First-principles data

Task: estimate the EAM (force field) result for the (110) surface plane of AgCuAl₂ (P4mm, No. 99) (9.9 Å slab).
Answer: specific surface energy 1.13 J/m2